DFT results

| Compound | Theory | Remark | Ag interstitial(cy) migration barrier along [-111] [eV] | Ag interstitial(cy) migration barrier along [1-45] [eV] |
|---|---|---|---|---|
| Ag diffusion along the Σ7 (321)[-111] symmetric tilt grain boundary in fcc Au | DFT-r2SCAN | this method missed its lab check; may depend on the cell's width | 0.53 | 0.55 |